Formula, Space group, System, Theory, Remark, net spin moment [μ_B/atom]
Fe1 Ge2 Se1 Te2, "P3m1, #156", -, LDA, not the ground state, 0.33
MnGa2O4, Fd-3m, -, LAK, -, 0.00
Co3 Fe1, "Pm-3m, #221", -, PBEsol, -, 1.86
Hf2 O8 Ti1 W1, "Cmm2, #35", under uniaxial strain of -1.2% in the [001] direction, PBEsol, -, 0.16
Cu1 Ge1 O4 V1, "Cmcm, #63", -, r2SCAN, -, 0.00
Co2 Cs3 F9, "P63/mmc, #194", -, PBE+U, -, 0.57
Fe1 Ru1, "Pm-3m, #221", biaxially strained by +2% in the (001) plane, PBE, -, 0.00
Co1 Fe2 Pt1, "Amm2, #38", -, PBE, -, 1.87